DFT results

crystal; method; VBO (GeO₂ − InGaP₂) [eV]; CBO (GeO₂ − InGaP₂) [eV]
P42/mnm GeO2(110) on P-4m2 InGaP2(100) [zincblende (110)]; r²SCAN+rVV10 with HSE06 band edges; -2.07; -0.10